Simulation summary

| crystal | symmetry | case | functional | remark | mean in-plane stress, positive in tension [GPa] |
|---|---|---|---|---|---|
| AgPtAu6 | I4/mmm | +2.25% biaxial strain in the (110) plane, other dimensions held | r2SCAN | - | 6.444 |
| CrMn2Co | Fm-3m | +1.6% biaxial strain in the (110) plane | r2SCAN | - | 0.734 |
| NiPdCo | Imm2, orthorhombic | -1.6% isotropic strain within the (001) plane | PBEsol | - | -6.009 |
| RhFeMnGe | F-43m, cubic | -0.8% isotropic strain within the (111) plane | r2SCAN | - | -3.205 |
| Rh4Co4W | Cm, monoclinic | -1% isotropic strain within the (100) plane | SevenNet-0 (machine-learned potential) | - | -3.976 |
| Ga4Au3NiCa2 | P-4m2, tetragonal | +3.6% isotropic strain within the (100) plane | PBEsol | - | 2.532 |
| Sn3MgPbSe2Te3 | Amm2, orthorhombic | +1% biaxial strain in (001), no Poisson relaxation | r2SCAN | - | 1.149 |
| Cu4SrBa3O8 | Cm, monoclinic | +3% isotropic strain within the (010) plane | r2SCAN | - | 4.753 |
| Nb3SnC | Cmcm | +3% biaxial strain in the (100) plane | PBEsol | - | 5.769 |
| rhombohedral BiAlO3 | R3c | +2% biaxial strain in the (10-10) plane, other dimensions held | PBEsol | - | 5.701 |
| CoCu6Al7 | P2/m | +1.5% biaxial strain in the (001) plane | r2SCAN | - | 2.095 |
| Hf2GeSiO8 | I-4, tetragonal | +1% isotropic strain within the (001) plane | r2SCAN | - | 4.998 |
| Cu4P3S4 | P-1, triclinic | -2.4% biaxial strain in (001), no Poisson relaxation | r2SCAN | - | -3.513 |
| Rh7Ti | Fm-3m, cubic | +2% isotropic strain within the (110) plane | r2SCAN | - | 10.32 |
| AlPt2Mn | Cmmm, orthorhombic | +3% isotropic strain within the (010) plane | r2SCAN | not the ground state | 3.492 |
| Pt3Fe | I4/mmm, tetragonal | -1.5% isotropic strain within the (001) plane | PBEsol | - | -4.936 |